Calculated properties

At the r²SCAN shifted to the HSE06 gap level, Rb2PdRh2S4 in Fmmm, #69 shows a real part of the refractive index for E ∥ a at 589 nm of 3.02, an index of refraction for b-polarized light (589 nm) of 2.95 and a refractive index nc at 589 nm of 2.56.

At the r2SCAN level, TaVMoRu in P4mm, #99 shows an unscreened free-electron (Drude) plasma energy of 4.16 eV, a minimum Drude plasma frequency over polarization directions of 4.01 eV, a lowest plasmon energy ħω_pl of 11.00 eV, a LSPR quality factor −ε′/ε″ (λ = 633 nm) of 0.03, a solar absorptance αs (opaque) of 36 % and a daylight transmittance of a 10 nm film of 12 %.